Simulation summary

| Compound | Case | Theory | Remark | Result |
|---|---|---|---|---|
| Σ7 (321)[-111] symmetric tilt grain boundary in rock-salt ZrN | - | PBEsol | not checked against measurements | W_sep 2.91 J m-2 |
| [1-10] symmetric tilt boundary Σ11(332) in BCC iron | - | RPBE | not checked against measurements | W_sep 3.41 J m-2 |
| hcp Ru(0001) / 3.1 O atoms per nm² / CsCl-type RuAl(110) junction | lowest layer listed first, 15 and 8 surface cells matched, strain within 2%, close-packed rows parallel | PBEsol | the same calculation in r2SCAN missed its lab check; an idealized interface; the parted faces rebuild | work of separation along the weakest cleavage plane 3.66 J m-2 |
| the Σ9 (552)/(-1-12)[1-10] asymmetric tilt grain boundary in CsCl-type RhAl | - | r²SCAN | not checked against measurements | W_sep 2.92 J m-2 |
| Σ7 (21-30)[0001] symmetric tilt grain boundary in hcp Ru | - | PBEsol | not checked against measurements | W_sep 5.75 J m-2 |
| the Σ3 (55-1)/(117)[1-10] asymmetric tilt grain boundary in fluorite NiSi2 | - | PBEsol | not checked against measurements; the cut leaves faces that lie above the crystal's plain ones | W_sep 2.48 J m-2 |
| Σ21 (541)[-111] symmetric tilt grain boundary in CsCl-type RuAl | - | PBEsol | not checked against measurements | W_sep 3.83 J m-2 |
| Σ59 (3 3 10)[1-10] symmetric tilt grain boundary in bcc W | - | PBEsol | not checked against measurements | W_sep 5.47 J m-2 |
| Σ5 (310)[001] symmetric tilt grain boundary in C11b WSi2 | - | r²SCAN | not checked against measurements | W_sep 3.86 J m-2 |
| beta-Ga₂O₃ (-101) twin GB | - | r²SCAN | not checked against measurements | W_sep 1.86 J m-2 |
| fcc Cu(111)/N (7.5 atoms/nm²)/fcc Cu(111) interface | listed from the bottom up, close-packed rows parallel, the two leads twinned | PBEsol | the same calculation in r2SCAN missed its lab check; an idealized interface; the parted faces rebuild; a lower structure may exist | work of separation along the weakest cleavage plane 2.48 J m-2 |
| Σ67 STGB in fcc Ir (GB plane (972), rotation axis [-111]) | - | r²SCAN | not checked against measurements | W_sep 4.37 J m-2 |